Simulation summary

Formula  Symmetry  System  Method  Remark  Result  expt.
B7N4P3  R3m  -0.75% biaxial strain in the (0001) plane  PET-MAD-S 1.6 (machine-learned potential)  -  strain energy per atom 1.419 meV/atom; average in-plane stress (tensile positive) -3.785 GPa  -
TaNbCN  P3m1  -  PBE  -  DOS within ~0.2 eV of EF 0.523 states/eV per atom; average electron speed at the Fermi level 3.653 10⁵ m/s  -
Hg3Pd7Ba2O14  C2/m  +1.2% uniaxial strain along [001]  PET-OMAD-S (machine-learned potential)  -  strain energy per atom 0.911 meV/atom; uniaxial stress (tension positive) 1.764 GPa  -
wurtzite gallium(III) nitride  P63mc  +3.6% biaxial strain in the (11-20) plane, other dimensions held  PBEsol  doubtful  average high-frequency dielectric constant 6.436; orientationally averaged refractive index in the long-wavelength limit 2.537  unstrained GaN (P63mc): electronic permittivity 5.35, refractive index 2.32 (at 1550 nm)
Zr2Ta3C5  C2/m  +0.75% biaxial strain in the (001) plane  PBEsol  -  maximum first-shell bond length around carbon 2.322 Å; strain perpendicular to the (001) plane -0.385 %  -
In4PAs3  Amm2  -  r2SCAN  -  shear modulus (VRH average) 30.15 GPa; Hill Young's modulus EH 77.52 GPa; νH 0.286; empirically predicted hardness HV 4.553 GPa; polycrystalline longitudinal sound velocity 4.336 km/s  -
NiPtZr2Si4  Pm  -  LDA  -  calculated density 7.292 g/cm^3; average nearest-neighbor distance 2.415 Å; cell length a 5.467 Å; length of lattice vector b 3.672 Å; unit-cell edge length c 6.223 Å; lattice parameter β (conventional cell) 90.05 degrees  -
AgKSiF6  F-43m  -  PBE+D3(BJ)  -  electron band mass 0.58 m_0  -
Sn2STe  C2/m  -  PBE  -  atomic volume 29.5 Å³ per atom  -
CdPbTe2  P3m1  -  PET-OMAD-S (machine-learned potential)  -  formation energy from the elements -0.22 eV/atom  -
LiMgIn2  F-43m  -  PBEsol  -  formation energy from the elements -0.12 eV/atom  -
hafnium titanate (HfTiO4)  I-4m2  at 10 GPa  GW (G₀W₀@PBE)  -  theoretical min. direct gap 4.409 eV  -